Calculated properties

With HSE06 ΔSCF on r2SCAN geometries, we obtain for an O atom (neighbours Zn at 1.84 Å (which has 3 O), Zn at 1.95 Å (4 O), Zn at 2.16 Å (5 O), In at 2.21 Å (6 O)) in amorphous In-Ga-Zn oxide (In:Ga:Zn = 1:1:2) (defect-free, quenched sample 1) (remark: not checked against measurements; a learned potential made the glass) a core-electron binding energy shift ΔCEBE of O 1s from the O mean in the defect-free film of -0.44 eV. Calculations on the reaction [CH3S]* + MoCl5 → Cl* + [CH3S]MoCl4 at a full inhibitor layer of methanethiol (bound by MeSH → CH3S* + ½ H2; 7.8 per nm²) on clean Mo(110) surface (1.54 nm² supercell, gas pressure 10 Pa) with transition-state theory on r2SCAN+rVV10 (remark: not checked against measurements; each molecule is taken to wait as the bound ion; from a constrained structure, not a true saddle; with estimated vibrations) yield a log10 of the reaction probability per impingement at T = 400 °C of -0.1. Calculations on the reaction Si-H* + SiHCl3 → Si-SiHCl2* + HCl (ligand exchange on a hydrogen-ended surface) on Si(100)-2×1 with both atoms of every dimer capped by a single H (surface cell area 1.18 nm²) with RPBE//r2SCAN+rVV10 (remark: not checked against measurements) yield an energy barrier measured from the adsorbed state of 2.38 eV, a ΔE$_{TS}$ with reactants at infinite separation as reference of 2.62 eV, a reverse reaction barrier relative to the adsorbed product state of 1.33 eV and an overall energy barrier including desorption (largest rise from any state to a later one) of 2.62 eV. With optB88-vdW//r2SCAN+rVV10, we obtain for tricarbonyl(1,3-cyclohexadiene)ruthenium adsorbed on a full inhibitor layer of butylphosphonic acid (bound by BuPO3H2 + OH* → PC4H10O3* + H2O; 3.4 per nm²), less one molecule per cell, on amorphous SiO$_2$ with 4.1 OH/nm² (1.45 nm² surface unit cell) (remark: not checked against measurements; one patch of a glass that a learned potential made; the slab has a lower form) a ΔE$_{ads}$ for the molecularly adsorbed state (negative = stable) of -1.11 eV. With r2SCAN+rVV10, we obtain for the ligand transfer Cl* + Hacac → acac* + HCl, which hands acac to a top Cu atom (originally bonded to 3 Cl) on (110) facet of CuCl (surface unit cell of 1.60 nm²) (remark: not checked against measurements; the whole slab distorted, so it may not be the real surface) an adsorption energy before reaction (negative if bound) of -0.91 eV, an E(adsorbed products) − E(separated reactants) of 0.60 eV and an E$_{rxn}$ for the most stable form of the surface found, isolated reactants to isolated products of 0.63 eV. Calculations on KRh$_2$P$_2$ in I4/mmm, No. 139 (at the r2SCAN equilibrium geometry) with LAK + Boltzmann transport with a constant mean free path (remark: the same calculation in r2SCAN missed its lab check; a component's sign depends on the scattering that is assumed; so anisotropic that a polycrystal's value can lie far from the mean; numerically unsure, as it hardly conducts in one direction) yield an ordinary low-field Hall coefficient R$_H$ for B ∥ a at 295 K (negative for electrons) of -3.28 ×10⁻¹⁰ m³/C, a low-field ordinary Hall coefficient R$_H$ at 295 K for B ∥ c of -7.25 ×10⁻¹⁰ m³/C and a low-field ordinary Hall constant at 295 K, averaged over field directions (positive if hole-like) of -4.60 ×10⁻¹⁰ m³/C. Calculations on the gas-phase reaction IrF5 → IrF4 + F with CCSD(T)//PBE0-D3(BJ) (remark: not checked against measurements) yield a bond dissociation enthalpy at 298 K of 163.5 kJ mol⁻¹. Calculations on a Zn atom (bonded to 5 O; to 4 O without the defect; 3.94 Å from the defect) at interstitial H (charge -1; as a hydroxyl; nearest metals In at 2.6 Å, In at 2.6 Å, Ga at 2.7 Å, Ga at 2.8 Å and In at 2.8 Å) in low-density a-InGaZnO$_4$ (ρ = 5.24 g/cm³) with DFT (r2SCAN) (remark: such values missed their lab check; a learned potential made the glass; metals trap two of the electrons, and in HSE06 such forms are almost never as stable as charge +1) yield a ⁶⁷Zn quadrupole coupling C_Q (eQV_zz/h) of 31.6 MHz and a quadrupolar asymmetry parameter η$_Q$ of 0.25.